* orthorhombic In2Ga3BN6 (No. 25): r²SCAN heat of formation -0.29 eV atom⁻¹
* cubic MgTiPtPd (No. 216): EAM (force field) average volume per atom 17.1 Å³/atom
* monoclinic PdCu2 (No. 12): LDA average volume per atom 12.0 Å³/atom
* tetragonal Zn2Cu (No. 129), in the unit cell of Ag2Cu: HSE wavenumber of the lowest-lying optical phonon at the Brillouin zone centre (negative if imaginary) 35.79 cm-1
* trigonal CoCu2 (No. 164): GGA-PBEsol average DOS within approximately ±0.4 eV of the Fermi level 0.794 states/eV per atom, spin polarization near the Fermi level -51.04 %, highest Γ-point phonon frequency of the simulation cell 282.8 cm-1, largest atomic spin magnetic moment 1.515 μB
* triclinic AlAsS3Se (No. 1): r²SCAN wavenumber of the lowest-lying optical phonon at the Brillouin zone centre (negative if imaginary) 72.86 cm-1, average electronic part of the relative permittivity 5.368, mean long-wavelength refractive index 2.317
* rhombohedral Na2SrSnBr6 (No. 146): PET-OMAD-S (machine-learned potential) (remark: without LO-TO splitting) highest phonon wavenumber at q = 0 (without LO–TO splitting) 156 cm-1
* orthorhombic Ga2AlPAs2 (No. 44): r²SCAN average volume per atom 22.0 Å³/atom